Crystal & Symmetry & Method & Remark & Energy of mixing from BaCaTi2O6 and BaCaHf2O6 in the I-42m structure [meV/atom] \\
\hline
BaCaHfO$_{6}$Ti & I$\bar{4}$ & HSE06 & doubtful: it includes the strain energy of another functional's geometry & 4.704 \\